Simulation summary

According to r²SCAN, cleavage through a sheet of Al on Si sites in the (111) plane of Si in Fd-3m (1.95 Al per nm² or 1 per 4 primitive cells of the plane, neutral cell, cut between atomic planes 2.36 Å apart) (remark: on a k-mesh that may miss the band edges) has a theoretical Eg in the large-separation limit of rigid cleavage of 0.00 eV.
At the HSE06 on r²SCAN geometries level, an ordered alloy formed by replacing 1 out of every 8 Al atoms with Sn in AlN in #186 (WZ structure, P3m1 Al7SnN8 cell, charge state q = 0, (10-10)[-12-10] shear loading, other σij = 0) (remark: on a coarse k-mesh that may miss the band edges) shows a HOMO–LUMO gap at the maximum r2SCAN stress (zero if the dopant introduces carriers) of 0.00 eV.